indium zinc oxide (amorphous, 1 In per 2 Zn), In atom (bonded to 5 O; 2.64 Å from the defect) at an O vacancy holding two H (charge +2; as one H on metal and a hydroxyl; the missing O was bonded to 2 In and 2 Zn; nearest metals Zn at 1.9 Å, In at 2.4 Å, Zn at 2.7 Å, In at 2.7 Å and Zn at 3.1 Å) / HSE06 on r2SCAN geometries (remark: such values missed their lab check, which had only other elements; a learned potential made the glass) / quadrupole coupling C_Q of ¹¹⁵In -174 MHz
atomic H adsorbed on Ru(10-15) precovered with 1.2 dmpd per nm², 1.69 nm² cell, dmpd: 2,4-dimethylpentadienyl / optB88-vdW//rev-vdW-DF2 (remark: the same calculation in rev-vdW-DF2 missed its lab check on clean surfaces; the clean surface's cell may differ in width) / change in adsorption energy from the clean surface (positive if weaker) 0.00 eV
post-reaction complex for the gas-phase silyl transfer Zn(C₂H₅)₂ + Si₂Cl₆ → Zn(SiCl₃)(C₂H₅) + SiCl₃CH₂CH₃, singlet spin state / ωB97M-V//ωB97X-D3(BJ) (remark: not checked against measurements) / enthalpy at 298 K relative to the separated reactants -113.5 kJ/mol
Zn solute at the coincidence interface between Ru(0001) and Ti(0001), substitution on the most open Ru site at one solute atom per 1.01 nm², 16:13 surface-cell supercell, twisted 13.9°, Ti strained by 2.2% and 2.2% / r2SCAN meta-GGA (remark: not checked against measurements; an idealized interface, with no sites tried inside the Ti) / segregation energy from a substitutional site in bulk Ru (negative if bound) -0.48 eV
wurtzite CdSe (P63mc) with Br on 1.39% of the Se sites (2.4×10²⁰ cm⁻³), periodic array of neutral dopants, at the undoped r2SCAN+rVV10 lattice, no spin-orbit coupling / TASK on r2SCAN geometries (remark: not checked against measurements) / shift of the valence band edge on doping (aligned at the host's cores) -0.021 eV / spectral weight kept by the valence band edge 98 % / share of the valence band edge on Br 0.1 % / shift of the conduction band edge on doping (aligned at the host's cores) -0.038 eV / spectral weight kept by the conduction band edge 100 % / share of the conduction band edge on Br 0.4 %
hydroxyl-covered (0001) face of alpha-Al₂O₃ bearing 15.3 bridged OH groups per square nanometre, O atom (in C3H8AlO2; bonded to C and Al; accepting an H bond from O) of the adsorbed product of the step O-AlMe(OiPr)* + H2O → O-Al(OH)(OiPr)* + CH4 (earlier: AlMe2(OiPr) monomer binds at O-H and loses Me as CH4), adsorbed at a surface density of 0.73 × 10¹⁴ per cm² / r2SCAN ΔSCF on r2SCAN+rVV10 geometries (remark: not checked against measurements; the product may have lower forms) / final-state (screening) part of the O 1s shift (relative to O bonded to C and Al in gaseous AlMe2(OiPr)) -0.85 eV
V_N near the SiO₂/GaN interface on the polar faces of GaN, interface 1 (SiO₂ on Ga-polar GaN(0001)), 3.9 Å into the GaN / r2SCAN meta-GGA (remark: one site in one model; a metastable level in HSE06; the same calculation in HSE06 missed its lab check) / transition level above valence band of GaN (+3/+2) 0.00 eV
diffusion of F on interstitial sites along the (011) twin boundary in NiSi of MnP type / DFT (PBEsol) (remark: not checked against measurements; some host atoms leave their sites in the lowest form) / migration barrier (along [100]) 0.86 eV / migration barrier (along [01-1]) 0.69 eV
β-Ga2O3 (C2/m), Zn on Ga's site next to Zn on Ga's site, charge -1, spin 1/2, on the Ga site with 4 O at a mean 1.84 Å and the Ga site with 4 O at a mean 1.84 Å, about Cs symmetry / r2SCAN on HSE06 geometries / net spin on all the Ga atoms -0.01 electrons / net spin on all the O atoms 0.99 electrons / net spin on all the Zn atoms 0.03 electrons
gas-phase ion-pair formation e⁻ + B(iPr)3 → B(iPr)2⁺ + iPr⁻ + e⁻ / ωB97M-V//ωB97X-D3(BJ) (remark: not checked against measurements) / thermochemical threshold energy at 0 K 10.01 eV
indium zinc oxide (amorphous, 1 In per 5 Zn), Zn atom (with a share of the trapped electrons; neighbours O at 1.97, 2.00 and 2.07 Å; nearest metal Zn at 2.51 Å; 1.81 Å from the defect) at an O vacancy (charge 0; the missing O was bonded to 4 Zn; nearest metals Zn at 1.6 Å, Zn at 1.8 Å, Zn at 1.8 Å, Zn at 2.2 Å and Zn at 2.7 Å) / r2SCAN ΔSCF (remark: not checked against measurements; a learned potential made the glass; it may ionize in a larger cell) / core-level Zn 2p binding-energy shift (relative to its element's mean in the defect-free film) -0.12 eV
substitutional B on the C site with added H near the SiO₂/4H-SiC{0001} interface, d = 6.4 Å into 4H-SiC, interface 1: SiO₂/Si-face 4H-SiC(0001) / HSE06 hybrid DFT (remark: one site in one model; shallow levels aren't counted; the passivant doesn't stay bonded at the defect) / stable charge with the Fermi level at the VBM of 4H-SiC 0.00 e / stable charge with the Fermi level at the CBM of 4H-SiC -2 e
intermetallic Ni₃Al (Pm3̄m, No. 221), one I atom captured by the Al monovacancy, iodine absorbed from gaseous I2 at a site bordered by 12 Ni, counting the cost of creating the vacancy by moving one Al to its elemental phase / r2SCAN+rVV10 on rescaled r2SCAN geometries (remark: not checked against measurements; run without spin, though r2SCAN would give the crystal moments) / solution energy (without zero-point energy) 3.59 eV / solution energy (with zero-point energy from r2SCAN) 3.61 eV
reaction Mo(CH2CHCH2)Cp(CO)2* → Mo(CH2CHCH2)(CO)2* + (Cp)* on Mo(321) / harmonic transition-state theory on rev-vdW-DF2 (remark: this method missed its lab check on barriers; an adsorbate's ring lies on the surface, and has nearly left its metal) / log10 of the forward rate constant in s⁻¹ (200 °C) 8.3 / log10 of the forward rate constant in s⁻¹ (300 °C) 9.2 / log10 of the forward rate constant in s⁻¹ (400 °C) 9.8
silicon dangling bond with two Si neighbors and one O neighbor, near the interface of an Al₂O₃/SiO₂ bilayer on Si(001), 0.5 Å into the Si from interface 1, the upper (001) face of Si against SiO2, total charge 0, reaction: Si• + H2 → Si-H + H / RPBE (remark: one path at one site in one model; the released atom ends up bonded, not free; the same calculation in HSE06 missed its lab check) / forward barrier 0.92 eV / reverse barrier 0.89 eV / reaction energy (final less initial state) 0.04 eV
HfO₂ on In₂O₃ (both amorphous), O atom (bonded to 2 In at 2.11 to 2.16 Å and 2 Hf at 2.20 to 2.25 Å; 2.4 Å from the defect's centre; 0.2 Å into the amorphous In2O3 from the interface) at an O vacancy (charge 0; 1.3 Å into the amorphous In2O3 from the interface) in a stack / r2SCAN ΔSCF on HSE06 geometries (remark: atoms' shifts narrowly missed their lab check; one small model of the interface) / core-level O 1s binding-energy shift (relative to the same atom without the defect) 0.21 eV